Calculated properties

Within PET-OMat-S (machine-learned potential), monoclinic CdHgZnSe3 in Cm, monoclinic is found to have a lowest optical-branch frequency at the BZ center (negative for an imaginary mode) of 30.52 cm-1.
Within DFT-PBEsol, tetragonal Ta5W4Pt in P4/mmm, tetragonal is found to have a lowest optical-branch frequency at the BZ center (negative for an imaginary mode) of 42.14 cm-1.
Mg2Rh3Si in Cmmm was studied in DFT-PBEsol, where its lowest optical-branch frequency at the BZ center (negative for an imaginary mode) equals 108.3 cm-1.
Within DFT-PBEsol, tetragonal BaZn2AlSn in I4mm, tetragonal is found to have a lowest optical-branch frequency at the BZ center (negative for an imaginary mode) of 41.60 cm-1.
MgHfBi in P4/nmm was studied in PET-OMat-S (machine-learned potential), where its lowest optical-branch frequency at the BZ center (negative for an imaginary mode) equals 50.95 cm-1.
orthorhombic InGa2N2As in Imm2, orthorhombic was studied in PET-OMat-S (machine-learned potential), where its lowest optical-branch frequency at the BZ center (negative for an imaginary mode) equals 82.00 cm-1.
tetragonal CrNi4 in I4/m, tetragonal was studied in MEAM (force field), where its lowest optical-branch frequency at the BZ center (negative for an imaginary mode) equals 199.3 cm-1.
Within SevenNet-0 (machine-learned potential), monoclinic Ag2CdGeSeTe3 in Cm, monoclinic is found to have a lowest optical-branch frequency at the BZ center (negative for an imaginary mode) of 28.38 cm-1.
hexagonal V4InC2As in P-6m2, hexagonal was studied in DFT-PBEsol, where its lowest optical-branch frequency at the BZ center (negative for an imaginary mode) equals 79.58 cm-1.
tetragonal RaCd2P2 in I4/mmm, tetragonal was studied in PET-MAD-S 1.6 (machine-learned potential), where its lowest optical-branch frequency at the BZ center (negative for an imaginary mode) equals 37.16 cm-1.
tetragonal SrRhCoAs2 in I-4m2, tetragonal was studied in DFT-PBEsol, where its lowest optical-branch frequency at the BZ center (negative for an imaginary mode) equals 106.0 cm-1.
Within DFT-PBEsol, trigonal Ba2SrSb2 in P-3m1, trigonal is found to have a lowest optical-branch frequency at the BZ center (negative for an imaginary mode) of 58.94 cm-1.
Within DFT-PBEsol, tetragonal Ti5In2Sb in I4/mmm, tetragonal is found to have a lowest optical-branch frequency at the BZ center (negative for an imaginary mode) of 101.7 cm-1.
Pb4Cd2Se5Te in P-3m1 was studied in optB88-vdW, where its lowest optical-branch frequency at the BZ center (negative for an imaginary mode) equals 23.32 cm-1.
Within DFT-PBEsol, orthorhombic MgTiAu4 in Cmmm, orthorhombic is found to have a lowest optical-branch frequency at the BZ center (negative for an imaginary mode) of 28.68 cm-1.
orthorhombic Au6Ag5In in Immm, orthorhombic was studied in PET-MAD-S 1.6 (machine-learned potential), where its lowest optical-branch frequency at the BZ center (negative for an imaginary mode) equals 48.03 cm-1.
Ti2TaNbC3 in R3m was studied in PET-OMat-S (machine-learned potential), where its lowest optical-branch frequency at the BZ center (negative for an imaginary mode) equals 83.53 cm-1.
monoclinic Sr2HfPbO6 in P2_1/c, monoclinic was studied in DFT-PBEsol, where its lowest optical-branch frequency at the BZ center (negative for an imaginary mode) equals 76.13 cm-1.
CoPd5 in Cmmm was studied in PET-OMat-S (machine-learned potential), where its lowest optical-branch frequency at the BZ center (negative for an imaginary mode) equals 119.6 cm-1.
Within DFT-PBEsol, trigonal In3PSb2 in P-3m1, trigonal is found to have a lowest optical-branch frequency at the BZ center (negative for an imaginary mode) of 55.87 cm-1.
tetragonal VMn2Zn in P4/mmm, tetragonal was studied in DFT-PBEsol (remark: doubtful), where its lowest optical-branch frequency at the BZ center (negative for an imaginary mode) equals 192.4 cm-1.
Within DFT-PBEsol, monoclinic ordered Ga0.8Al0.2As in Cm, monoclinic is found to have a lowest optical-branch frequency at the BZ center (negative for an imaginary mode) of 66.64 cm-1.
SrMgZn2Ge2 in P-3m1 was studied in PET-OMat-S (machine-learned potential), where its lowest optical-branch frequency at the BZ center (negative for an imaginary mode) equals 49.09 cm-1.
monoclinic Pd4Cu3Sn2 in C2/m, monoclinic was studied in SevenNet-l3i5 (machine-learned potential), where its lowest optical-branch frequency at the BZ center (negative for an imaginary mode) equals 48.97 cm-1.